Calculated properties

derived from spin-polarised G₀W₀@HSE06 run on RbCrS2 in R-3m, start: HSE06 finished: widening of HSE06's gap by G0W0 = 0.79 eV
r2SCAN run on RuK3O4 in I-42m finished: volume = 19 Å³/atom